DFT results

PET-OMat-S+D3(BJ) (machine-learned potential) run on BiSb3Se2Te4 (R3m), ε_biax = -4.5% in the (0001) plane finished: cell volume per atom = 29.0 Å3/atom